Simulation summary

rev-vdW-DF2 run on SbP3Se6 (space group No. 11) (remark: doubtful: the gap is so narrow that the bands may be inverted) finished: electron effective mass m* = 0.19 m_0
HSE06+D3 run on ZrP2O6H2 (space group No. 164), +1.6% equibiaxial strain in (0001), other strain components zero finished: electron effective mass m* = 0.96 m_0
r2SCAN run on ordered In0.2Al0.8P0.2Sb0.8 (space group No. 82), at a pressure of 1 GPa finished: electron effective mass m* = 0.31 m_0
rev-vdW-DF2 run on ordered Hf0.8Zr0.2S1.2Se0.8 (space group No. 156), at a pressure of 1 GPa finished: electron effective mass m* = 0.52 m_0
rVV10 run on C10H9BrClNO2 (space group No. 4), at a pressure of 2 GPa finished: electron effective mass m* = 3.00 m_0
HSE06 run on ScCsSe2O8 (space group No. 164) finished: electron effective mass m* = 0.61 m_0
r2SCAN+D3(BJ) run on C14H10Ga2Cl4O4 (space group No. 2) (remark: doubtful) finished: electron effective mass m* = 5.97 m_0
r2SCAN run on SrGeSe2 (space group No. 26), in the unit cell of SrSnSe2 finished: electron effective mass m* = 0.51 m_0
PBEsol+D3(BJ) run on C5H10CdN4O4S2 (space group P212121) finished: electron effective mass m* = 3.06 m_0
r2SCAN+D3(BJ) run on 21H-carborundum, ε_biax = +1% in the (0001) plane finished: electron effective mass m* = 0.46 m_0 [measured: unstrained SiC (phase not stated): electron mass 0.6 m_e]
r2SCAN+D4 run on C7H5NTe5 (space group No. 2) (remark: doubtful: the gap is so narrow that the bands may be inverted) finished: electron effective mass m* = 1.17 m_0
TASK run on C10H12N4O5Se (space group No. 1) (remark: doubtful) finished: electron effective mass m* = 7.24 m_0
SCAN run on digallium pentatelluride (Ga2Te5) (space group No. 87), +1.12% shear deformation between [001] and [100] (remark: doubtful) finished: electron effective mass m* = 0.20 m_0
r2SCAN run on PbTaNO2 (space group Imma), on the lattice of BaTaNO2 (remark: doubtful) finished: electron effective mass m* = 0.43 m_0
PBEsol run on Ca2Y3LuO8 (space group No. 8) finished: electron effective mass m* = 0.80 m_0
SG4 run on GeSi5 (space group C222), +3% biaxial strain in the (001) plane, other dimensions held (remark: doubtful: the gap is so narrow that the bands may be inverted) finished: electron effective mass m* = 0.26 m_0